HSE run on monoclinic Au7Ca3Pd2(100) surface (space group C2/m, monoclinic), 9.0 Å thick film (remark: doubtful: it includes the strain energy of another functional's geometry) finished: surface energy = 0.87 J/m2
MS1 run on tetragonal CHfN3Zr3 (space group P4mm, tetragonal) finished: density of states within about 0.4 eV of the Fermi level = 0.284 states/eV per atom
r2SCAN+rVV10 run on hexagonal Al5Si(10-10) surface (space group P-62m, hexagonal), 8.4 Å thick film finished: work function = 4.31 eV
HISS run on rhombohedral INa2O6Sc (space group R-3, rhombohedral), Br_I center, 1-in-4 replacement finished: calculated widest gap near the Fermi level = 4.315 eV, calculated gap between filled and empty levels = 4.315 eV
revM11 run on monoclinic As3BGa4Sb2 (space group Cm, monoclinic) finished: calculated widest gap near the Fermi level = 4.908 eV, calculated gap between filled and empty levels = 4.908 eV
GGA-PBEsol run on rhombohedral As3Cd2KMg2 (space group R-3m, rhombohedral) finished: elastic constant C44 = 20.10 GPa, Poisson's ratio (Hill average) = 0.236, longitudinal speed of sound in a polycrystal = 3.982 km/s, transverse speed of sound in a polycrystal = 2.342 km/s, elastic Debye temperature = 263.9 K
DD-r2SCANH run on Cs2HfBrI5 (space group I4mm), neutral I-on-Hf antisite, 36-atom cell finished: calculated gap between filled and empty levels = 1.967 eV, net spin moment of the cell = 1 μB, largest spin moment on one atom = 0.334 μB
r²SCAN run on hexagonal Cu5Sc (space group P6/mmm, hexagonal), Ag_Cu center (6-fold site), 1-in-30 replacement finished: density of states within about 0.4 eV of the Fermi level = 0.540 states/eV per atom
HSE12 run on SSeSn, 2D form finished: ionization energy = 6.92 eV
HSE run on MgHgZn2Te4 (space group P3m1), (11-20) surface, 8.8 Å film finished: ionization energy = 5.82 eV
GGA-PBEsol run on tetragonal BiGe2HfO8 (space group I-4m2, tetragonal) finished: lowest optical phonon at the zone centre (negative if imaginary) = 99.39 cm⁻¹
HSEsol run on orthorhombic Ca2Ga2O5 (space group Ima2, orthorhombic) finished: calculated widest gap near the Fermi level = 4.106 eV, calculated gap between filled and empty levels = 4.106 eV